crystal & space group & functional & net magnetic moment μ [μB per atom] \\
\hline
AlGaZnAs2S & Imm2 & hybrid DFT (HSE06) & 0.0 \\
MgSnP2 & Pna21 & DFT (r2SCAN) & 0.0 \\
Sr3P2Se8 & P1 & DFT (r2SCAN) & 0.0 \\
ordered Ga0.2Al0.8N & I-4 & DFT (r2SCAN) & 0.0 \\